amorphous In-Ga-Zn-O (In:Ga:Zn = 4:1:1), In atom (bonded to 6 O at 2.07 to 2.48 Å), non-defective cell, melt-quench realization 7 | LAK on r²SCAN geometries (remark: such values missed their lab check, which had only other elements; a learned potential made the glass) | C_Q(¹¹⁵In): -245 MHz
a-In-Zn-O (cation ratio In:Zn = 1:1), In atom (bonded to 5 O; to 4 O without the defect; 3.03 Å from the defect) at an O vacancy (charge +2; the missing O was bonded to 2 In and 2 Zn; nearest metals Zn at 2.1 Å, In at 2.3 Å, Zn at 2.5 Å, In at 3.0 Å and In at 3.6 Å) | HSE06 on r²SCAN geometries (remark: such values missed their lab check, which had only other elements; a learned potential made the glass; includes a lasting rearrangement of the glass) | C_Q(¹¹⁵In): -356 MHz
a-In-Ga-O (cation ratio In:Ga = 3:1), In atom (neighbours O at 2.09, 2.18, 2.21, 2.34 and 2.43 Å; H at 1.74 Å; nearest metal Ga at 3.11 Å; 1.74 Å from the defect) at interstitial H (charge -1; as H on metal; nearest metals In at 1.7 Å, In at 2.1 Å, In at 2.9 Å, Ga at 3.0 Å and In at 3.6 Å) | LAK on r²SCAN geometries (remark: such values missed their lab check, which had only other elements; a learned potential made the glass; usually not the lowest form at this charge; includes a lasting rearrangement of the glass) | C_Q(¹¹⁵In): -238 MHz | asymmetry ηQ of the quadrupole coupling tensor: 0.34
amorphous In-Ga-Zn-O (In:Ga:Zn = 1:2:1), In atom (bonded to 5 O at 2.05 to 2.33 Å), non-defective cell, melt-quench realization 6 | LAK on r²SCAN geometries (remark: such values missed their lab check, which had only other elements; a learned potential made the glass) | C_Q(¹¹⁵In): -160 MHz
amorphous In-Ga-Zn-O (In:Ga:Zn = 3:1:1), In atom (bonded to 5 O; 2.91 Å from the defect) at interstitial H (charge +1; as a hydroxyl; nearest metals In at 2.6 Å, Ga at 2.7 Å, In at 2.7 Å, In at 2.9 Å and In at 3.0 Å) | LAK on r²SCAN geometries (remark: such values missed their lab check, which had only other elements; a learned potential made the glass) | C_Q(¹¹⁵In): -188 MHz
amorphous In-Ga-Zn oxide (In:Ga:Zn = 3:2:1), In atom (bonded to 5 O; 3.18 Å from the defect) at an O vacancy with two H 2.1 and 4.1 Å away (charge +2; as one H on metal and a hydroxyl; the missing O was bonded to 1 In and 2 Ga; the metals nearest to the vacant site are Ga at 2.4 Å, In at 2.5 Å, Ga at 2.6 Å, In at 3.2 Å and In at 3.3 Å) | LAK on r²SCAN geometries (remark: such values missed their lab check, which had only other elements; a learned potential made the glass) | C_Q(¹¹⁵In): 111 MHz
a-In-Zn-O (cation ratio In:Zn = 2:1), In atom (bonded to 4 O at 2.05 to 2.17 Å), non-defective cell, melt-quench realization 4 | r²SCAN with semicore states (remark: such values missed their lab check, which had only other elements; a learned potential made the glass) | C_Q(¹¹⁵In): -313 MHz
amorphous In-Ga-Zn-O (In:Ga:Zn = 2:1:2), In atom (bonded to 5 O and 1 H; to 5 O without the defect; 2.22 Å from the defect) at interstitial H (charge -1; as H on metal; nearest metals In at 1.8 Å, In at 2.2 Å, Ga at 2.7 Å, Zn at 2.8 Å and Ga at 2.9 Å) | LAK on r²SCAN geometries (remark: such values missed their lab check, which had only other elements; a learned potential made the glass; usually not the lowest form at this charge) | C_Q(¹¹⁵In): -121 MHz
amorphous InGaZnO4 (cooled at 3 K/ps), In atom (bonded to 5 O; to 6 O without the defect; 1.93 Å from the defect) at an O vacancy (charge 0; the missing O was bonded to 1 In, 1 Ga and 1 Zn; nearest metals Ga at 1.6 Å, Zn at 1.6 Å, In at 1.9 Å, Ga at 3.5 Å and Ga at 3.6 Å) | LAK on r²SCAN geometries (remark: such values missed their lab check, which had only other elements; a learned potential made the glass) | C_Q(¹¹⁵In): -95 MHz
a-In-Ga-O (cation ratio In:Ga = 1:2), In atom (bonded to 6 O at 2.08 to 2.48 Å), non-defective cell, melt-quench realization 4 | r²SCAN with semicore states (remark: such values missed their lab check, which had only other elements; a learned potential made the glass) | C_Q(¹¹⁵In): 203 MHz
amorphous In-Ga-Zn oxide (In:Ga:Zn = 2:1:3), In atom (bonded to 5 O at 2.09 to 2.22 Å), defect-free, quenched sample 3 | r²SCAN with semicore states (remark: such values missed their lab check, which had only other elements; a learned potential made the glass) | C_Q(¹¹⁵In): 89 MHz
a-In-Ga-O (cation ratio In:Ga = 1:1), In atom (neighbours O at 2.09, 2.14, 2.19, 2.26, 2.34 and 2.52 Å; nearest metal In at 3.13 Å; 2.22 Å from the defect) at an O vacancy (charge +2; the missing O was bonded to 4 In; nearest metals In at 2.1 Å, In at 2.2 Å, In at 2.2 Å, In at 2.2 Å and Ga at 3.4 Å) | LAK on r²SCAN geometries (remark: such values missed their lab check, which had only other elements; a learned potential made the glass) | C_Q(¹¹⁵In): 229 MHz | asymmetry ηQ of the quadrupole coupling tensor: 0.71
a-In-Zn-O (cation ratio In:Zn = 1:3), In atom (bonded to 6 O; to 5 O without the defect; 2.43 Å from the defect) at an O vacancy (charge +2; the missing O was bonded to 2 In and 1 Zn; nearest metals In at 2.4 Å, In at 2.4 Å, Zn at 2.7 Å, Zn at 3.0 Å and Zn at 3.4 Å) | DFT (r2SCAN) (remark: such values missed their lab check, which had only other elements; a learned potential made the glass) | C_Q(¹¹⁵In): 217 MHz | asymmetry ηQ of the quadrupole coupling tensor: 0.87
amorphous In2O3, In atom (bonded to 6 O at 2.12 to 2.28 Å), non-defective cell, melt-quench realization 7 | LAK on r²SCAN geometries (remark: such values missed their lab check, which had only other elements; a learned potential made the glass) | C_Q(¹¹⁵In): 195 MHz
a-In-Zn-O (cation ratio In:Zn = 5:1), In atom (bonded to 6 O; 3.92 Å from the defect) at an O vacancy (charge 0; the missing O was bonded to 2 In and 2 Zn; nearest metals In at 1.6 Å, Zn at 1.9 Å, In at 2.2 Å, Zn at 2.7 Å and In at 3.8 Å) | LAK on r²SCAN geometries (remark: such values missed their lab check, which had only other elements; a learned potential made the glass; it may ionize in a larger cell; the sign means little, as η is near 1) | C_Q(¹¹⁵In): 110 MHz
amorphous In-Ga-Zn-O (In:Ga:Zn = 10:1:1), In atom (bonded to 5 O; 3.84 Å from the defect) at an O vacancy (charge 0; the missing O was bonded to 2 In, 1 Ga and 1 Zn; nearest metals In at 1.4 Å, Ga at 1.7 Å, In at 2.5 Å, Zn at 2.6 Å and In at 3.5 Å) | HSE06 on r²SCAN geometries (remark: such values missed their lab check, which had only other elements; a learned potential made the glass) | C_Q(¹¹⁵In): 166 MHz
amorphous In-Ga-Zn oxide (In:Ga:Zn = 4:2:3), In atom (with a share of the trapped electrons; neighbours O at 2.16, 2.19, 2.24 and 2.24 Å; nearest metal In at 3.16 Å; 1.96 Å from the defect) at an O vacancy holding one H (charge -1; as H on metal; the missing O was bonded to 3 In and 1 Zn; nearest metals In at 2.0 Å, In at 2.0 Å, Zn at 2.3 Å, In at 2.7 Å and Zn at 3.2 Å) | HSE06 on r²SCAN geometries (remark: such values missed their lab check, which had only other elements; a learned potential made the glass; it may ionize in a larger cell; metals trap two of the electrons, and in HSE06 such forms are almost never as stable as charge +1) | C_Q(¹¹⁵In): 295 MHz | asymmetry ηQ of the quadrupole coupling tensor: 0.25
amorphous In-Ga-Zn-O (In:Ga:Zn = 3:1:2), In atom (with a share of the trapped electrons; neighbours O at 2.15, 2.16, 2.22 and 2.22 Å; nearest metal In at 2.73 Å; 2.15 Å from the defect) at an O vacancy holding one H (charge -1; as H on metal; the missing O was bonded to 3 In and 1 Ga; nearest metals In at 2.0 Å, Ga at 2.1 Å, In at 2.2 Å, In at 2.2 Å and Zn at 3.3 Å) | HSE06 on r²SCAN geometries (remark: such values missed their lab check, which had only other elements; a learned potential made the glass; it may ionize in a larger cell; metals trap two of the electrons, and in HSE06 such forms are almost never as stable as charge +1) | C_Q(¹¹⁵In): -269 MHz | asymmetry ηQ of the quadrupole coupling tensor: 0.56
a-In-Ga-O (cation ratio In:Ga = 2:1), In atom (bonded to 5 O at 2.07 to 2.25 Å), non-defective cell, melt-quench realization 5 | r²SCAN with semicore states (remark: such values missed their lab check, which had only other elements; a learned potential made the glass) | C_Q(¹¹⁵In): 242 MHz
a-In-Zn-O (cation ratio In:Zn = 1:5), In atom (bonded to 5 O; 2.79 Å from the defect) at interstitial H (charge -1; as H on metal; nearest metals In at 1.8 Å, Zn at 2.7 Å, In at 2.8 Å, Zn at 2.9 Å and Zn at 2.9 Å) | DFT (r2SCAN) (remark: such values missed their lab check, which had only other elements; a learned potential made the glass; usually not the lowest form at this charge; includes a lasting rearrangement of the glass) | C_Q(¹¹⁵In): -157 MHz | asymmetry ηQ of the quadrupole coupling tensor: 0.42
amorphous In-Ga-Zn-O (In:Ga:Zn = 1:4:1), In atom (bonded to 6 O at 2.04 to 2.61 Å), non-defective cell, melt-quench realization 6 | LAK on r²SCAN geometries (remark: such values missed their lab check, which had only other elements; a learned potential made the glass) | C_Q(¹¹⁵In): 236 MHz
amorphous In-Ga-Zn oxide (In:Ga:Zn = 2:3:1), In atom (bonded to 5 O; 3.84 Å from the defect) at interstitial H (charge -1; as H on metal; nearest metals Ga at 1.5 Å, Ga at 2.4 Å, Ga at 2.8 Å, Ga at 3.1 Å and Ga at 3.3 Å) | LAK on r²SCAN geometries (remark: such values missed their lab check, which had only other elements; a learned potential made the glass; usually not the lowest form at this charge; includes a lasting rearrangement of the glass) | C_Q(¹¹⁵In): 232 MHz